{"formula": "Ti6Ga2O(1 1 1) slab", "sg": "Fm-3m", "case": "4.6 Å film", "xc": "HISS", "remark": "doubtful: it includes the strain energy of another functional's geometry", "surface energy [J/m2]": 2.50}